Computed values

compound  space group  system  functional  remark  result
ordered InSe0.75S0.25  -  neutral In vacancy (site 3 of 8) in a sheet, 32-atom supercell  HSE06  doubtful  vacuum work function 5.9 eV
Al6CoCu3  P3m1, trigonal  Hg-for-Al substitution (site 6 of 6), 1 of 18 replaced  TM  -  density of electronic states g(E) within roughly 0.4 eV on either side of the Fermi level 0.221 states/eV per atom
Al3AuLa3Si2  P-62m, hexagonal  -  HSE06  -  density of electronic states g(E) within roughly 0.4 eV on either side of the Fermi level 0.349 states/eV per atom
KAsF6  C2/m  -  LDA  -  electron effective mass 0.86 m0
Cu2O3Si  Cmc21, orthorhombic  -  r²SCAN  -  a-axis length 10.84 Å; lattice constant b 5.224 Å; cell length c 5.052 Å
θ-Al2Cu  I4/mcm, tetragonal  Mg-for-Cu substitution, 25% Mg doping  MS2  -  density of electronic states g(E) within roughly 0.4 eV on either side of the Fermi level 0.306 states/eV per atom
ordered In0.5Al0.5S  Pnma, orthorhombic  neutral S vacancy (3-fold site), 32-atom supercell  B3LYP  -  computed widest gap in the density of states around EF 1.428 eV; computed highest occupied to lowest unoccupied eigenvalue gap 1.428 eV
BiSb3Y4  Pm-3m, cubic  -  HSE06  -  computed Eg 0.0 eV
Si2C  Cm  N substituting for C (site 3 of 4), 8.33% N  HSE06  -  density of electronic states g(E) within roughly 0.4 eV on either side of the Fermi level 0.117 states/eV per atom
Co4Fe4NiPt(010) slab  Amm2, orthorhombic  thickness t = 3.6 Å  PBEsol  -  vacuum work function 4.8 eV
Rb2FeI4  P21  neutral Rb vacancy (7-fold site), 28-atom cell  HSE06+SOC  -  M_tot per cell 16.94 Bohr magnetons; maximum site-projected spin moment 3.846 Bohr magnetons; largest orbital moment magnitude on any atom 0.173 Bohr magnetons
ordered RhZn2Ge0.5Si0.5(11-20) slab  P-6m2, hexagonal  thickness t = 6.1 Å  PBEsol  -  vacuum work function 4.8 eV
Cu2GeS2Te2Zn  Fmm2, orthorhombic  Si-for-Ge substitution, 1 of 4 replaced  r2SCAN+D3(BJ)  -  substitution energy E_sub -0.4 eV
Pd2Te3  R-3m, rhombohedral  neutral Pd vacancy, Te-rich case, periodic cell with 35 atoms  PET-OMat-S (machine-learned potential)  -  formation energy 0.1 eV
F6HgNa3  R3, rhombohedral  Au-for-Hg substitution, 1 of 4 replaced  HSE06  doubtful: it includes the strain energy of another functional's geometry  substitution energy E_sub -2.4 eV
CdCuMgO6Zn3  P3, trigonal  -  r²SCAN  -  mass per unit volume 5.488 g/cc; mean nearest-neighbour distance 1.979 Å; a-axis length 5.678 Å; cell length c 5.337 Å; mean separation ⟨d⟩ between cadmium and its 4 closest neighbors 2.190 Å; mean separation ⟨d⟩ between copper and its 4 closest neighbors 1.962 Å
ordered Cd0.4Zn0.6S(100) slab  C2, monoclinic  thickness t = 13.2 Å  PBEsol+D3(BJ)  -  E_vac − E_VBM 5.6 eV
CoNiPt2  Pmm2, orthorhombic  -  r2SCAN+rVV10  -  density of electronic states g(E) within roughly 0.2 eV on either side of the Fermi level 0.885 states/eV per atom; mean Fermi speed 3.579 10⁵ m/s; spin polarization near EF -68.14 %; maximum site-projected spin moment 2.190 Bohr magnetons
Pb4S5Sn(110) slab  I4/m, tetragonal  thickness t = 13.1 Å  r2SCAN+rVV10  -  E_surf 0.4 J/m²
NbTa4W(110) slab  P4/mmm, tetragonal  thickness t = 4.6 Å  LDA  doubtful  density of electronic states g(E) within roughly 0.2 eV on either side of the Fermi level 1.285 states/eV per atom
AlAu3Ba2Zn4  P-4m2, tetragonal  neutral Al vacancy, 40-site supercell, all Δμ = 0 relative to the elemental phases  r²SCAN  -  formation energy 0.8 eV
NTi4  Cmmm, orthorhombic  neutral Ti vacancy (15-fold site), Ti-rich case, periodic cell with 30 atoms  MACE-MPA-0 (machine-learned potential)  -  formation energy 3.2 eV
SSb4Te2  R-3m, rhombohedral  neutral Sb on the Te site, 28-atom supercell  HSE06+D3(BJ)  -  computed highest occupied to lowest unoccupied eigenvalue gap 0.000 eV
CrMo2N4Ru  P-3m1, trigonal  -  MACE-MPA-0 (machine-learned potential)  doubtful: the cell is unstable against strain in DFT  G_VRH 143.7 GPa; VRH Young's modulus 376.9 GPa; single-crystal elastic constant C11 514.4 GPa; single-crystal elastic constant C12 232.6 GPa; single-crystal elastic constant C13 216.4 GPa; single-crystal elastic constant C33 663.3 GPa